At the rev-vdW-DF2 level, the band of the umbrella of CH3 bonded to O (2 modes per cell) at the reacting site after the step Si-H* + SiPh(OMe)3 → Si-SiPh(OMe)2* + MeOH on (2×1)-reconstructed Si(100) surface with each dimer atom capped by a single H (1.2 nm² cell) (remark: not checked against measurements; the product may have lower forms) shows an infrared band strength per cell for out-of-plane polarisation of 0.5 km/mol. According to ωB97M-V without VV10//ωB97X-D3(BJ), gaseous CrO2(NEtMe)2 (name: bis(ethylmethylamido)dioxochromium) has a permanent electric dipole moment of 4.26 D. According to r2SCAN meta-GGA, Hf on Al's site next to interstitial N in wurtzite AlN (space group P63mc) (charge +1, C1 but nearly Cs symmetry, atom: the defect's N, with 1 N, 2 Al and 1 Hf as neighbours) (remark: the structure changed as it relaxed) has an on-site force constant along the stiffest axis (all other atoms fixed) of 49.8 eV/Å², a self-force constant along the middle principal axis with the rest of the lattice frozen of 16.9 eV/Å² and a minimum principal value of the onsite force-constant tensor Φii (all other atoms clamped) of 9.86 eV/Å². According to r2SCAN+rVV10, a single Br atom on free-standing nanoporous graphene (one hexagon of six C atoms removed, 6 pore-edge atoms substituted by O) (remark: barely checked against measurements) has an energy relative to an adatom on the pristine sheet, at its deepest site of -0.18 eV. According to G0W0@ωB97X-D3(BJ)//ωB97X-D3(BJ), gaseous WO3 (name: tungsten trioxide) (remark: not checked against measurements) has an IE of occupied level 1, numbered from the top with degenerate levels merged of 11.4 eV, an IE of occupied level 2, numbered from the top with degenerate levels merged of 11.6 eV, an IE of occupied level 3, numbered from the top with degenerate levels merged of 12.3 eV, an IE of occupied level 4, numbered from the top with degenerate levels merged of 14.0 eV, an IE of occupied level 5, numbered from the top with degenerate levels merged of 14.7 eV and an IE of occupied level 6, numbered from the top with degenerate levels merged of 28.3 eV. At the DD-PBE0 on HSE06 geometries level, the molybdenum–nitrogen complex (Mo_In–N_O) in bixbyite In2O3 (space group Ia-3) (charge +1, spin 1/2, on the In site with 6 O at a mean 2.19 Å, about C1 symmetry, nucleus: N with 1 Mo at 1.76 Å and 3 In at 2.25 to 2.46 Å, part of the defect, 1.76 Å from the atom with the most spin) shows a ¹⁴N isotropic hyperfine coupling constant of -5.12 MHz, a ¹⁴N dipolar HFCC A_dip (A∥ = A_iso + 2A_dip) of 1.97 MHz, a quadrupolar coupling constant CQ for nitrogen-14 of -1.55 MHz and a net spin within the atom's Voronoi cell of -0.062 electrons. At the HSE06 hybrid DFT level, Mg on Sc's site in cubic Sc2O3 (space group Ia-3) (on the Sc site with 6 O neighbours at a mean 2.12 Å, net spin 1 μB at charge 0 and 0 μB at charge -1, in a metastable form at charge -1) (remark: the same atoms are lower as another defect) shows a (0/1-) defect level above the top of the valence band of 0.79 eV and a (0/1-) defect level below the bottom of the conduction band of 4.92 eV. According to RPBE//rev-vdW-DF2, the reaction Co(CH2CHCH2)(CO)3* + O* → Co(CO)3* + CH2CHCH2O* on Co(0001) (remark: this method puts whole depositions too far uphill; a ligand is bound by another atom than usual) has a reaction energy at infinite separation of the adsorbed species of 0.27 eV. At the r2SCAN meta-GGA level, Ni segregant at the N-terminated Ir(111)/TiN(111) coincidence interface (one solute atom per 1.02 nm², matched at 16:13 surface cells, rotated by 13.9°, TiN strained by 0.8% and 0.8%) (remark: this method missed its lab check; an idealized interface, with no sites tried inside the TiN) shows a Rice-Wang change in cleavage work per impurity atom (negative when embrittling), impurity left on the TiN side of the cleaved interface of 0.66 eV and a change in work of separation per unit area, solute on the TiN fracture surface of 0.10 J/m2. At the HSE06 hybrid DFT level, In_As near the HfO2/In-terminated InAs(001) interface (8.2 Å into the InAs from interface 1, the upper cation-terminated (001) face of InAs against HfO2, at a site bonded to 4 In, Fermi level at the VBM of InAs, against tetragonal In and grey As) (remark: one site in one model; includes a wider rearrangement of the stack; its depth differs with its charge; a hybrid's energy for a metal is a doubtful reference; not checked against measurements) shows a formation energy (q = +4) of 2.60 eV. At the GGA-PBEsol level, Ru (space group Fm-3m) (in shear on (111) along [11-2], other stresses relaxed) (remark: past the first instability in r2SCAN) shows a true stress in shear at 10.5% strain of 16.1 GPa, a true stress in shear at 14% strain of 20.4 GPa, a true stress in shear at 17.5% strain of 23.3 GPa, a true stress in shear at 21% strain of 24.6 GPa and a true stress in shear at 24.5% strain of 23.8 GPa. At the harmonic transition-state theory on RPBE//rev-vdW-DF2 level, *Al(C2H5)3 decomposition to *Al(C2H5)2 + *C2H5 over the Al-terminated (100) facet of RuAl already covered by 5.6 Cl adatoms per nm² (1.07 nm² cell) (remark: the search may have missed a lower arrangement of the layer; may be too fast, as any rise to the separated fragments isn't counted) shows a log10 of the forward rate constant in s⁻¹ at 200 °C of 11.2, a log10 of the forward rate constant in s⁻¹ at 300 °C of 11.5 and a log10 of the forward rate constant in s⁻¹ at 400 °C of 11.8. According to GGA-PBEsol, W diffusion along the coincidence interface of Ru(0001) with bcc Ta(110) (matched at 6:5 surface cells, rotated by 19.5°, Ta strained by 0.2% and -1.8%) (remark: the same calculation in r2SCAN missed its lab check; an idealized interface) has a substitutional W energy relative to the most stable W site there of 0.00 eV. At the HISS level, a carbon-on-oxygen substitution (C_O) in ZrHfO4 (space group Pc) (on the O site with 1 Hf + 2 Zr neighbours at a mean 2.11 Å, net spin 0 μB at charge 0 and 1 μB at charge -1, in a metastable form at charge -1) (remark: one charge is never the lowest (negative U); a lower electronic state was found; such values missed their lab check) shows a structural relaxation energy of the q = 0 state from the atomic positions of the q = -1 state of 1.48 eV. According to HSE06 on r2SCAN geometries, an O atom (bonded to 2 Ga and 1 Zn; 3.76 Å from the defect) at interstitial H (charge -1; as a hydroxyl; nearest metals Ga at 2.3 Å, Ga at 2.5 Å, Ga at 2.5 Å, Zn at 3.0 Å and Zn at 3.5 Å) in amorphous gallium zinc oxide with an atomic Ga:Zn ratio of 1:2 (remark: such values missed their lab check; a learned potential made the glass; metals trap two of the electrons, and in HSE06 such forms are almost never as stable as charge +1) has a ¹⁷O quadrupole coupling C_Q (eQV_zz/h) of 5.20 MHz. At the r2SCAN+rVV10 level, a 3-atom magnesium cluster adsorbed on the α-cristobalite SiO2(101) surface bearing 2.4 trimethylsiloxy and 2.4 OH groups per nm² (lowest form found, unreacted with the surface) (remark: this method missed its lab check; may include a change of the surface itself; an atom lies within the surface) shows an E/atom above the bulk metal of 1.40 eV and a binding energy per atom relative to free atoms (positive = bound) of 0.42 eV. According to r2SCAN+rVV10, Y:HfO2 in the antipolar Pbca phase, 12.5 cation% Y, with compensating V_O on 3.12% of O sites (clamped to the polar phase's (001) plane at 0% biaxial strain, in its own lowest orientation, one quasi-random Hf28Y4O62 cell) has a cell volume divided by the number of cation sites of 33.83 Å^3 and an average in-plane stress (positive = tensile, negative = compressive) of 0.8 GPa. At the r2SCAN ΔSCF level, B on Be's site in wurtzite BeO (space group P63mc) (charge -1, atom: B with 3 O at 1.53 to 1.56 Å and 2 Be at 1.84 to 1.85 Å, part of the defect) (remark: such values missed their lab check, which had only other elements) shows a B 1s core-level binding energy shift relative to substitutional B on the Be site in charge state +1 of -4.78 eV, an initial-state contribution to the B 1s core-level shift relative to substitutional B on the Be site in charge state +1 of -4.22 eV and a final-state screening term in ΔEB(B 1s) relative to B_Be(q = +1) of -0.56 eV. At the r2SCAN+rVV10 level, the band of the bend of OH bonded to two Hf (the 5th highest in wavenumber of 7 such; 2 modes per cell) at the reacting site after the step O-HfCl3* + H2O → O-HfCl2(OH)* + HCl (earlier: HfCl4 binds at O-H and loses Cl as HCl) on amorphous HfO2 with 6.7 OH per nm² (1.2 nm² cell) (remark: such values missed their lab check in r2SCAN+rVV10; one small patch, and a learned potential made the glass; the product may have lower forms) shows a harmonic wave number of the lowest-energy mode in the band of 719 cm-1, a harmonic frequency ω of the band's highest-frequency mode of 748 cm-1, a harmonic vibrational wavenumber for light polarised along the surface normal of 741 cm-1 and a harmonic wavenumber for an electric field parallel to the surface of 747 cm-1. According to r2SCAN meta-GGA, the carbon–hafnium complex (C_Si–Hf_Si) in β-Si3N4 (net spin 0 μB at charge -2 and 1 μB at charge -3) (remark: it has rearranged away from the named sites; such barriers missed their lab check, and real ones can be far lower) has a classical electron capture barrier at charge -2 from the configuration coordinate diagram of 0.02 eV and a Marcus barrier for electron capture in charge state -2 of 0.01 eV. According to r2SCAN meta-GGA, a Zn atom (bonded to 4 O; 2.28 Å from the defect) at interstitial H (charge -1; as a hydroxyl; nearest metals Zn at 2.3 Å, In at 2.5 Å, Zn at 2.5 Å, In at 2.7 Å and In at 3.0 Å) in amorphous In-Ga-Zn-O (In:Ga:Zn = 3:1:1) (remark: such values missed their lab check; a learned potential made the glass; metals trap two of the electrons, and in HSE06 such forms are almost never as stable as charge +1; the sign means little, as η is near 1) has a ⁶⁷Zn NQCC (C_Q) of 11.8 MHz and an electric-field-gradient (EFG) asymmetry η of 0.95. At the RPBE//r2SCAN+rVV10 level, the reaction H2S(g) → SH* + H* (dissociative adsorption; SH goes to the Ga atom and H to the As atom) at two bonded surface atoms (bare Ga and bare As) on bare GaAs(111)A-(2×2) (1.66 nm² cell) (remark: not checked against measurements) shows a ΔE_ads before reaction (negative if bound) of -0.01 eV and an energy change on going from the separated reactants to the product of -0.14 eV. At the HSE06 on r2SCAN+rVV10 geometries level, rock salt Al0.75Sc0.25N with Mg on 2.08% of the cation sites and Si on 2.08% of the cation sites (stress-free, one quasi-random Al34Sc12SiMgN48 cell) (remark: this method missed its lab check) shows a computed bandgap energy (counting any defect levels) of 3.01 eV. At the DLPNO-CCSD(T)/CBS//B3LYP-D4 plus ωB97M-V/SMD solvation level, HF2⁻-induced Si–Si cleavage of SiH2(SiH3)-SiH3 in water (cluster model for Si) (2 further explicit waters, etchant at 1 mol/L, associative path) (remark: this method missed its lab check) shows a ΔG of the reactant complex vs. separated reactants (25 °C) of 31.7 kJ mol⁻¹, a G_rel of the 1st TS (forming Si–F bond, 25 °C, zero at separated reactants) of 78.3 kJ mol⁻¹, a free energy of intermediate 1 (adduct) at 25 °C with respect to the separated reactants of 71.4 kJ mol⁻¹, a relative Gibbs energy ΔG of INT2 (bond cleaved, incoming group bound to the central atom, 25 °C, separated reactants as zero) of 104.0 kJ mol⁻¹, a ΔG of TS3 vs. separated reactants (Si-O bond forming, 2 H transfers, 25 °C) of 113.0 kJ mol⁻¹ and a ΔG(separated reactants → product complex) at 25 °C of -63.7 kJ mol⁻¹. According to r2SCAN with HSE06 band edges + a hydrogenic model with r2SCAN's band mass, interstitial K in wurtzite InN (space group P63mc) (with chemical potentials relative to the elements of -1.32 eV for K) (remark: an unsure finite-size correction; a lower state may be missing; not checked against measurements) has a defect formation energy at the valence band maximum (q = 0) of 4.45 eV. At the HSE06 (relaxed in HSE06) level, fluorine incorporated in place of oxygen in an amorphous In-Zn-O network (In-to-Zn ratio of 1 to 1) (at an O site originally bonded to Zn at 1.97 Å, In at 2.17 Å, In at 2.17 Å, In at 2.22 Å, Fermi level at the conduction band minimum, against ½F2 and ½O2) (remark: a learned potential made the glass; not checked against measurements; one site in one model) shows a defect formation energy, q = +1 of -1.93 eV. At the ωB97M-V//ωB97X-D3(BJ) level, the gas-phase ligand exchange Ir(Me-amd)(CO)2 + Si2H6 → IrH(CO)2 + CH3NC(CH3)N(CH3)SiH2SiH3 (Me-amd: N,N'-dimethylacetamidinate) (remark: not checked against measurements) shows a ΔH_rxn at 298 K of 115.5 kJ mol⁻¹, a Gibbs free energy of the products relative to the reactants at 100 °C and 1 bar of 106.7 kJ mol⁻¹, a Gibbs free energy of the products relative to the reactants at 200 °C and 1 bar of 103.6 kJ mol⁻¹, a Gibbs free energy of the products relative to the reactants at 300 °C and 1 bar of 100.4 kJ mol⁻¹ and a Gibbs free energy of the products relative to the reactants at 400 °C and 1 bar of 97.0 kJ mol⁻¹. According to r2SCAN+rVV10, antipolar orthorhombic (Pbca) HfO2 with Ba on 6.25% of the cation sites and W on 6.25% of the cation sites (stress-free, one quasi-random Hf28Ba2W2O64 cell) (remark: not checked against measurements) has a minimum pseudocubic lattice parameter of 5.048 Å, an intermediate pseudocubic lattice parameter of 5.099 Å and a pseudocubic long-axis length of 5.243 Å. At the r2SCAN meta-GGA level, an extra Ir atom in amorphous Nb2O5 (mean over cells' lowest sites) (remark: not checked against measurements; a learned potential made the glass) shows a (3+/1+) defect level above the top of the valence band of 2.01 eV. At the r2SCAN ΔSCF on HSE06 geometries level, an O atom (bonded to 2 Si at 1.61 to 1.70 Å with an angle of 161°; 1.7 Å from the defect's centre; at the Si0.5Ge0.5/SiO2 interface at the channel's lower face) at a Si dangling bond (backed by one Ge, one O and one Si) (charge -1; at the Si0.5Ge0.5/SiO2 interface at the channel's lower face) in a stack of HfO2/SiO2 on Si0.5Ge0.5(001) strained to Si (remark: atoms' shifts narrowly missed their lab check; one small model of the interface; the alloy is an ordered stand-in) shows a ΔEB(O 1s) relative to the average inside the defect-free amorphous SiO2 on the upper channel surface of -2.22 eV. According to optB88-vdW//rev-vdW-DF2, Ta(CH3)3(NH2)Cl2_ad on N-term. ε-TaN(10-11) (remark: the same calculation in rev-vdW-DF2 missed its lab check; a bond is so stretched that an adsorbate may be little more than its pieces; a pose with a barely broken bond is lower; some starts fell apart, so it may be short-lived) has a formation energy w.r.t. Ta(s) + CH4(g) + HCl(g) + NH3(g) + H2(g) of -3.21 eV. At the level of a mean-field microkinetic model on r2SCAN+rVV10//rev-vdW-DF2 (worse than guessing on published processes), NiSi deposited by thermal ALD on Ni/Si-terminated NiSi(010) (axes b < a < c), Ni(CO)4 then SiH4 (doses: 10 Pa for 2 s then 100 Pa for 10 s, with 5 s purges) (remark: this model missed its lab check; growth from the precursor alone may be false; the model has no sink for the precursor's carbon, so any that stays limits growth; saturation is unsure, as dense layers rebuild the surface; unlimited, CVD-like growth from an endless supply of gas, off the film's composition, with solid C favoured; not yet steady) shows a net growth per cycle (GPC) of Ni at 300 °C of 930 atoms/nm² and a net growth per cycle (GPC) of Si at 300 °C of 1900 atoms/nm².